SrNi4O8 (space group R-3m) by r²SCAN → spin polarization near the Fermi level 44.49 %
Al3CuIr2Ru2 (space group R-3m), (11-20) face, 6.3 Å slab by PBEsol → work function φ 4.9 eV
BiSr2F2 (space group I4/mmm), (101) face, 15.5 Å slab by r²SCAN → surface formation energy 0.7 J/m^2
Mg6Ba2Si3 (space group P-62m) by r²SCAN → DOS within ~0.4 eV of EF 0.357 states/eV per atom
IrLaCa2 (space group Pnma), (100) face, 11.3 Å slab by mBEEF → work function φ 3.0 eV
AlZnMn2 (space group P4/mmm) by PBEsol → elastic stiffness coefficient c13 110.9 GPa, elastic stiffness coefficient c33 167.0 GPa, elastic stiffness coefficient c44 126.3 GPa, max. atomic spin moment ms 2.574 μ_B, Voigt-Reuss-Hill Poisson ratio ν_VRH 0.254, polycrystalline longitudinal sound velocity 6.015 km/s
ferroelectric lithium metatantalate, tantalum-site gold (AuTa), 1 in every 14 substituted by PBEsol → ΔE_sub 11.4 eV
2H-niobium(IV) sulfide by r2SCAN+rVV10 → DOS within ~0.4 eV of EF 0.690 states/eV per atom
Cu2Mg (space group P6_3/mmc), neutral copper-site vacancy (VCu) (site 1 of 2), 36-atom supercell, Cu-rich conditions by HSE06 (remark: doubtful: it includes the strain energy of another functional's geometry) → ΔEf 0.8 eV
VNb2TaN4 (space group P3m1), neutral vanadium-site vacancy (v_V), supercell size: 32 atoms by SOGGA → DOS within ~0.4 eV of EF 0.315 states/eV per atom, spin polarization near the Fermi level 18.53 %, net μ_spin per cell 1.412 μ_B, max. atomic spin moment ms 0.436 μ_B
CuAuPd4 (space group P4/mmm), (101) face, 10.7 Å slab by PBEsol → work function φ 5.0 eV
CaSnSeS (space group I-4m2) by PBEsol+D3(BJ) → computed bandgap 0.0 eV
Li2WPd9 (space group P4/mmm) by HSE06 → DOS within ~0.4 eV of EF 0.523 states/eV per atom
AlIrO4 (space group I4_1md), neutral interstitial nitrogen (N_i), 48-atom cell, μi = μi(pure element) by PET-MAD-S 1.6 (machine-learned potential) (remark: doubtful) → ΔEf 3.9 eV
NbHfCN (space group P3m1), neutral niobium-site vacancy (VNb) (next to 3 C and 3 N), supercell size: 32 atoms by BEEF-vdW → DOS within ~0.4 eV of EF 0.325 states/eV per atom
ordered Zn0.5Cd0.5GeAs2 (space group P1) by r2SCAN+rVV10 (remark: doubtful: it includes the strain energy of another functional's geometry) → formation enthalpy -0.2 eV/atom
FeRuLa2Si4 (space group Amm2), (010) face, 6.3 Å slab by MACE-MPA-0 (machine-learned potential) → surface formation energy 1.5 J/m^2
Pt2CaO4 (space group P4_2/mmc), platinum-site antimony (SbPt), 1 in every 8 substituted by HSE06 → DOS within ~0.4 eV of EF 0.267 states/eV per atom
Au8ScHf5 (space group Amm2) by PET-OMAD-S (machine-learned potential) → bulk modulus B 143 GPa
Rh3MnSc2 (space group P-3m1), (11-20) face, 8.8 Å slab by PBEsol → surface formation energy 2.0 J/m^2
LaCO3F (space group P-62m) by PBEsol (remark: doubtful) → average electron effective mass 8.18 mₑ
SnAu2Sb (space group R-3m), (11-20) face, 14.2 Å slab by HSE06 → work function φ 4.6 eV
Ag2CuSnTe4 (space group I-42m), (100) surface, 12.2 Å film by PBEsol → surface formation energy 0.5 J/m^2
Zr5AlC2 (space group P-6m2) by LDA → DOS within ~0.4 eV of EF 0.605 states/eV per atom
HP2-silicon(IV) sulfide, silicon-site iron (FeSi) (site 2 of 3), 1 in every 12 substituted by HSE06 (remark: doubtful: the run may have ended in a false, metastable or unconverged electronic or spin state) → computed maximum bandgap in the neighbourhood of the Fermi energy 1.216 eV, computed energy separation between the highest filled and lowest empty states 1.216 eV, net μ_spin per cell 2 μ_B, max. atomic spin moment ms 2.231 μ_B
Zn3Sr2O5 (space group Immm) by rigid-ion Morse (force field) → bulk modulus B 113 GPa
SnHgCu2SeS3 (space group Cm) by MACE-MPA-0 (machine-learned potential) → mean atomic volume 23 A^3/atom
Ni2SrGe2 (space group I4/mmm), (101) face, 15.3 Å slab by HISS (remark: doubtful: it includes the strain energy of another functional's geometry) → surface formation energy 0.9 J/m^2
SrGa2Al (space group Pnma), (001) surface, 11.4 Å film by HSE06 → computed bandgap 0.0 eV
ordered WS1.75Te0.25 (space group Pm), sulfur-site bromine (BrS) (site 6 of 7), 1 in every 28 substituted by r2SCAN+D3(BJ) → ΔE_sub 2.1 eV
Cu3AsS4 (space group I-42m), copper-site selenium (SeCu) (site 1 of 2), 1 in every 12 substituted by r²SCAN → DOS within ~0.4 eV of EF 0.387 states/eV per atom
scheelite-type CaMoO4 (space group I41/a), Gd substituting for Ca, 1 in 4 by PBEsol+SOC (remark: doubtful) → max. atomic spin moment ms 6.702 μ_B, largest magnitude of the atomic orbital moment μL 0.122 μ_B